{"compound": "the reaction Ni(tmeda)Cl2* + Al(C2H5)2* → Ni(tmeda)Cl* + Al(C2H5)2Cl* on Al-terminated NiAl(100)", "system": "tmeda: tetramethylethylenediamine", "method": "harmonic transition-state theory on r²SCAN+rVV10//rev-vdW-DF2", "remark": "the same calculation in rev-vdW-DF2 missed its lab check on barriers; further bonds break past the saddle", "log10 of the site-normalized forward rate constant in s⁻¹ at unit coverages, 200 °C": 7.8, "log10 of the site-normalized forward rate constant in s⁻¹ at unit coverages, 300 °C": 8.5, "log10 of the site-normalized forward rate constant in s⁻¹ at unit coverages, 400 °C": 9.0, "log10 of the reverse rate constant in s⁻¹ at 300 °C, per site at unit coverages": 8.9}
{"compound": "ligand-dissociation step Ru(cyclo[C(CHCH3)CHCHCHCH])* ⟶ Ru* + cyclo[C(CHCH3)CHCHCHCH]* at the Ru(10-11) surface", "method": "harmonic transition-state theory on rev-vdW-DF2", "remark": "this method missed its lab check on barriers; an adsorbate's ring lies on the surface, and has nearly left its metal", "log10 of the rate constant of the forward reaction in s⁻¹ at 200 °C": 10.1, "log10 of the rate constant of the forward reaction in s⁻¹ at 300 °C": 10.6, "log10 of the rate constant of the forward reaction in s⁻¹ at 400 °C": 10.9}
{"compound": "reaction Ir(MeCp)(chd)* → Ir(MeCp)* + chd* on Ir(111) precovered with 1.2 (MeCp) per nm²", "system": "1.61 nm² cell, chd: 1,3-cyclohexadiene", "method": "harmonic transition-state theory on RPBE//rev-vdW-DF2", "remark": "the path may rise further; only an estimate, as no saddle converged; may be too fast, as any rise to the separated fragments isn't counted; the reactant is unbound in this method, so this means little", "log10 of the rate constant of the forward reaction in s⁻¹ at 200 °C": -5.8, "log10 of the rate constant of the forward reaction in s⁻¹ at 300 °C": -2.7, "log10 of the rate constant of the forward reaction in s⁻¹ at 400 °C": -0.5}
{"compound": "the reaction CuH* + H* → Cu* + H2* on Al/Cu-terminated η2-CuAl(001) (axes b < c < a)", "method": "harmonic transition-state theory on r²SCAN+rVV10//rev-vdW-DF2", "remark": "the same calculation in rev-vdW-DF2 missed its lab check on barriers; the saddle is only one stage's, and another may be higher; a lower minimum lies just before the saddle; DFT didn't follow the whole path", "log10 of the site-normalized forward rate constant in s⁻¹ at unit coverages, 200 °C": 4.1, "log10 of the site-normalized forward rate constant in s⁻¹ at unit coverages, 300 °C": 6.3, "log10 of the site-normalized forward rate constant in s⁻¹ at unit coverages, 400 °C": 7.3}
{"compound": "the reaction Ti(N(CH3)2)(NH3)(Cp)* → Ti(N(CH3)2)(Cp)* + NH3* on N/Ti-terminated TiN(100)", "method": "harmonic transition-state theory on rev-vdW-DF2", "remark": "this method missed its lab check on barriers", "log10 of the rate constant of the forward reaction in s⁻¹ at 200 °C": 12.2, "log10 of the rate constant of the forward reaction in s⁻¹ at 300 °C": 12.3, "log10 of the rate constant of the forward reaction in s⁻¹ at 400 °C": 12.4, "log10 of the reverse rate constant in s⁻¹ at 300 °C, per site at unit coverages": 7.7}
{"compound": "the reaction H2O* + I* → HI* + OH* on Sc/Si-terminated ScSi(010) (axes c < a < b)", "method": "harmonic transition-state theory on optB88-vdW//rev-vdW-DF2", "remark": "the same calculation in rev-vdW-DF2 missed its lab check on barriers", "log10 of the site-normalized forward rate constant in s⁻¹ at unit coverages, 200 °C": 1.7, "log10 of the site-normalized forward rate constant in s⁻¹ at unit coverages, 300 °C": 3.4, "log10 of the site-normalized forward rate constant in s⁻¹ at unit coverages, 400 °C": 4.6, "log10 of the reverse rate constant in s⁻¹ at 300 °C, per site at unit coverages": 12.1}
{"compound": "elementary step CCO* → C2* + O* on CHC-covered Rh(111) with 3.0 preadsorbed CHC per nm²", "system": "A = 1.01 nm²", "method": "harmonic transition-state theory on r²SCAN+rVV10//rev-vdW-DF2", "remark": "the same calculation in rev-vdW-DF2 missed its lab check on clean surfaces' barriers; the slab's lower magnetic state isn't used", "log10 of the rate constant of the forward reaction in s⁻¹ at 200 °C": -16.7, "log10 of the rate constant of the forward reaction in s⁻¹ at 300 °C": -11.6, "log10 of the rate constant of the forward reaction in s⁻¹ at 400 °C": -8.0, "log10 of the reverse rate constant in s⁻¹ at 300 °C, per site at unit coverages": -1.9}
{"compound": "decomposition of surface-bound CH3CH(CH3)OH to surface-bound CH3CH(CH2)OH and hydrogen adatom on Pt(111)", "method": "harmonic transition-state theory on r²SCAN+rVV10//rev-vdW-DF2", "remark": "the same calculation in rev-vdW-DF2 missed its lab check on barriers", "log10 of the rate constant of the forward reaction in s⁻¹ at 200 °C": 5.7, "log10 of the rate constant of the forward reaction in s⁻¹ at 300 °C": 6.9, "log10 of the rate constant of the forward reaction in s⁻¹ at 400 °C": 7.7, "log10 of the reverse rate constant in s⁻¹ at 300 °C, per site at unit coverages": 4.4, "common logarithm of the reaction probability per molecule striking the surface from the gas at 300 °C": -1.7}